Calculations on an Ag dopant on a Nb site (Ag_Nb) in anti-NiAs-type niobium mononitride (1 in 18) with HSE06 yield a density of states N(E) averaged over approximately E_F ± 0.4 eV of 0.166 states/eV per atom. With SCAN, we obtain for Cd substituting for Ga (site 2 of 4) in In4Ga4N7As (Pm) (25% Cd) a density of states N(E) averaged over approximately E_F ± 0.4 eV of 0.101 states/eV per atom. With r2SCAN+SOC, we obtain for a neutral N interstitial defect (Nᵢ) in tetragonal W₂Ir₃Zn (#123) (24-atom cell) a density of states N(E) averaged over approximately E_F ± 0.4 eV of 0.449 states/eV per atom. Calculations on Zn substituting for Ag (next to 5 Ag and 7 Au) in Au7Ag5 (C2/m) (1 in 15) with LDA (remark: doubtful) yield a density of states N(E) averaged over approximately E_F ± 0.4 eV of 0.242 states/eV per atom. Calculations on a neutral La vacancy defect (Vac_La) in trigonal La₃CoAl₃Sn₂ (#157) (27-atom cell) with SG4 yield a density of states N(E) averaged over approximately E_F ± 0.4 eV of 0.585 states/eV per atom. Calculations on a neutral Pt vacancy (site 2 of 4) in Pt9Zn2In (P4/mmm) (24-atom cell) with r2SCAN yield a density of states N(E) averaged over approximately E_F ± 0.4 eV of 0.713 states/eV per atom. With GAM, we obtain for a Nb dopant on a Ti site (Nb_Ti) in tetragonal Ti₂Ni₂Ag (#127) (1 in 12) a density of states N(E) averaged over approximately E_F ± 0.4 eV of 1.058 states/eV per atom. With r2SCAN, we obtain for a neutral Ga vacancy defect (Vac_Ga) (6-fold site) in monoclinic Y₂Pd₂Ga₃ (#12) (28-atom cell) a density of states N(E) averaged over approximately E_F ± 0.4 eV of 0.574 states/eV per atom. Calculations on Bi4Fe8SO17 (Pm) with PBEsol (remark: not the ground state; doubtful: the moment doesn't fit the electron count, so bands are partly filled on this k-mesh) yield a density of states N(E) averaged over approximately E_F ± 0.4 eV of 0.595 states/eV per atom, a DOS spin polarization near E_F of -44.82 % and a largest single-site spin moment (m_max) of 3.608 Bohr magnetons. Calculations on tetragonal HfTa₂Si₂ (#127) with mBEEF yield a density of states N(E) averaged over approximately E_F ± 0.4 eV of 0.271 states/eV per atom. Calculations on monoclinic TaS₅ (#11) with r2SCAN+D3(BJ) yield a density of states N(E) averaged over approximately E_F ± 0.4 eV of 0.260 states/eV per atom. Calculations on monoclinic Hf₈Ni₆CuAu (#8) with r2SCAN+rVV10 yield a density of states N(E) averaged over approximately E_F ± 0.4 eV of 0.646 states/eV per atom.